## CaSiP<sub>2</sub> (I-42d, No. 122)
r2SCAN results
electronic contribution to the dielectric constant from r2SCAN: 8.77

## Na5PS4Br2 (Amm2)
r2SCAN results
electronic contribution to the dielectric constant from r2SCAN: 3.17

## Rb2NaAs (Cmcm)
r2SCAN results
electronic contribution to the dielectric constant from r2SCAN: 7.01

## Li<sub>2</sub>MgO<sub>2</sub> (P-3m1, No. 164)
r2SCAN results
electronic contribution to the dielectric constant from r2SCAN: 2.87

## Na<sub>2</sub>PdH<sub>4</sub> (I4/mmm, No. 139)
r2SCAN results
electronic contribution to the dielectric constant from r2SCAN: 3.37

## tetragonal scheelite BiVO4 (I41/a)
r2SCAN results
electronic contribution to the dielectric constant from r2SCAN: 6.52

## lithium metavanadate (LiVO<sub>3</sub>) (C2/m, No. 12)
r2SCAN results
electronic contribution to the dielectric constant from r2SCAN: 4.29

## Ba3SbCl3 (Pm-3m)
r2SCAN results
electronic contribution to the dielectric constant from r2SCAN: 4.29

## NaHTe (P2<sub>1</sub>/m, No. 11)
r2SCAN results
electronic contribution to the dielectric constant from r2SCAN: 4.12

## rubidium chromate (Rb<sub>2</sub>CrO<sub>4</sub>) (Pnma, No. 62)
r2SCAN results
electronic contribution to the dielectric constant from r2SCAN: 2.75

## SrTi<sub>2</sub>SnO<sub>6</sub> (R3m, No. 160)
r2SCAN results
electronic contribution to the dielectric constant from r2SCAN: 6.10

## double perovskite Cs<sub>2</sub>AgAsCl<sub>6</sub>
r2SCAN results
electronic contribution to the dielectric constant from r2SCAN: 4.51